{"compound": "IrNb", "space_group": "No. 11", "system": "Mössbauer signal from 193Ir nuclei", "method": "r2SCAN", "isomer shift against Ir metal (Ir) [mm/s]": 1.28}
{"compound": "IrTa3Zr2", "space_group": "No. 194", "system": "Mössbauer signal from 193Ir nuclei", "method": "r2SCAN", "isomer shift against Ir metal (Ir) [mm/s]": 1.92}
{"compound": "IrSb2Sr", "space_group": "No. 63", "system": "Mössbauer signal from 193Ir nuclei", "method": "r2SCAN+rVV10", "isomer shift against Ir metal (Ir) [mm/s]": -0.11}
{"compound": "IrO6PtRb", "space_group": "No. 149", "system": "Mössbauer signal from 193Ir nuclei", "method": "r2SCAN", "isomer shift against Ir metal (Ir) [mm/s]": 0.93}
{"compound": "Co2FeGa2Ir2Ti", "space_group": "No. 115", "system": "Mössbauer signal from 193Ir nuclei", "method": "r2SCAN", "isomer shift against Ir metal (Ir) [mm/s]": 0.61}
{"compound": "Ac2IrBr", "space_group": "R-3m", "system": "193Ir Mössbauer spectrum", "method": "r2SCAN+rVV10", "isomer shift against Ir metal (Ir) [mm/s]": 3.25}
{"compound": "AuIrS2", "space_group": "No. 15", "system": "Mössbauer signal from 193Ir nuclei", "method": "r2SCAN", "isomer shift against Ir metal (Ir) [mm/s]": -0.48}
{"compound": "Ir2S2Y7", "space_group": "No. 44", "system": "Mössbauer signal from 193Ir nuclei", "method": "r2SCAN", "isomer shift against Ir metal (Ir) [mm/s]": 2.45}
{"compound": "IrSr2", "space_group": "No. 225", "system": "Mössbauer signal from 193Ir nuclei", "method": "r2SCAN", "isomer shift against Ir metal (Ir) [mm/s]": 2.28, "quadrupole splitting (Ir) [mm/s]": 0.00}
{"compound": "IrNiO6Te", "space_group": "No. 163", "system": "Mössbauer signal from 193Ir nuclei", "method": "r2SCAN", "isomer shift against Ir metal (Ir) [mm/s]": -0.90}
{"compound": "Al4CoIr2La", "space_group": "No. 166", "system": "Mössbauer signal from 193Ir nuclei", "method": "r2SCAN", "isomer shift against Ir metal (Ir) [mm/s]": 0.68}
{"compound": "IrPdY2", "space_group": "No. 123", "system": "Mössbauer signal from 193Ir nuclei", "method": "r2SCAN", "isomer shift against Ir metal (Ir) [mm/s]": 1.78}
{"compound": "HfIrZn", "space_group": "No. 63", "system": "Mössbauer signal from 193Ir nuclei", "method": "r2SCAN", "isomer shift against Ir metal (Ir) [mm/s]": 1.50}
{"compound": "Zn2NiIrO6", "space_group": "P21/c", "system": "193Ir Mössbauer spectrum", "method": "r2SCAN", "isomer shift against Ir metal (Ir) [mm/s]": 0.52}
{"compound": "BIrNY", "space_group": "No. 129", "system": "Mössbauer signal from 193Ir nuclei", "method": "r2SCAN", "isomer shift against Ir metal (Ir) [mm/s]": 0.79}
{"compound": "IrNb5Rh4", "space_group": "No. 123", "system": "Mössbauer signal from 193Ir nuclei", "method": "r2SCAN", "isomer shift against Ir metal (Ir) [mm/s]": 1.13}